Ra2AuAs (Fm-3m, cubic)
functional: r2SCAN+rVV10
magnetic moment: 0.00 μB/atom

GdAgTi2O6 (Pmc21, orthorhombic)
functional: r2SCAN
bulk modulus: 168 GPa

Ag2Hg3Ga2S2Cl6 (P-1, triclinic), (011) face
functional: r2SCAN
surface energy: 0.08 J/m2

AgHg3 (P-6m2, hexagonal), (20-21) face
functional: LDA
surface energy: 0.49 J/m2

Ni6Fe3S8 (R3m)
functional: r2SCAN
calculated band gap: 0.00 eV

RuOCl4 (I4)
functional: optB86b-vdW
formation energy: -0.62 eV/atom

Se5S (C2/c, monoclinic)
functional: the RPA on the rivals' mixture (on r2SCAN's orbitals)
energy above the rivals' mixture by the RPA: 41 meV per atom

Ni8Pt (Immm, orthorhombic), (101) face
functional: r2SCAN
work function: 4.52 eV